DFT results

near-interface Si dangling-bond defect backed by one N and two C at nitrided SiO2 on 4H-SiC(11-20), 0.6 Å into the 4H-SiC from interface 1, total charge 0, reaction: Si• + H2 → Si-H + H / RPBE (remark: one path at one site in one model; the same calculation in HSE06 missed its lab check) / energy of the initial state with respect to the neutral dangling bond plus free H2: 0.47 eV / FS energy referenced to the separated reactants, neutral dangling bond and gas-phase H2: 1.15 eV / E(separated products) − E(separated reactants): 0.81 eV
an N dangling bond (backed by two Si) near the interface of Si3N4 on the polar faces of GaN, 5.2 Å into the amorphous Si3N4 from interface 1, the Ga face, (0001), of GaN against Si3N4, total charge 0, reaction: N• + H2 → N-H + H / RPBE (remark: one path at one site in one model; not checked against measurements) / energy of the initial state with respect to the neutral dangling bond plus free H2: 0.80 eV / energy of the transition state with respect to the neutral dangling bond plus free H2: 1.29 eV / FS energy referenced to the separated reactants, neutral dangling bond and gas-phase H2: 0.73 eV / E(separated products) − E(separated reactants): 0.39 eV
O_3≡Si• defect near the SiO2/Si(001) interface (model 4), 3.3 Å into the amorphous SiO2 from interface 1, total charge 0, reaction: Si• + H2 → Si-H + H / r2SCAN (remark: one path at one site in one model; the same calculation in HSE06 missed its lab check) / energy of the initial state with respect to the neutral dangling bond plus free H2: 0.08 eV / energy of the transition state with respect to the neutral dangling bond plus free H2: 0.58 eV / E(separated products) − E(separated reactants): 0.43 eV
SiO2 on Si0.75Ge0.25(110) strained to the silicon lattice, Si dangling bond (backed by three Si, a centre of the Pb family) near the interface, 0.7 Å into the Si0.75Ge0.25 from interface 2, total charge 0, reaction: Si• + H2 → Si-H + H / RPBE (remark: one path at one site in one model; the released atom ends up bonded, not free; the same calculation in HSE06 missed its lab check) / energy of the initial state with respect to the neutral dangling bond plus free H2: 0.86 eV / energy of the transition state with respect to the neutral dangling bond plus free H2: 1.76 eV / FS energy referenced to the separated reactants, neutral dangling bond and gas-phase H2: 1.12 eV / E(separated products) − E(separated reactants): 1.44 eV